Computed values

monoclinic Be2Cd2Sn3PbAs8 in C2
functional: HSE06
remark: doubtful: it includes the strain energy of another functional's geometry
excess enthalpy over a mechanical mixture of I-4 BeCdSn2As4 and I-4 BeCdPb2As4: -1.946 meV atom⁻¹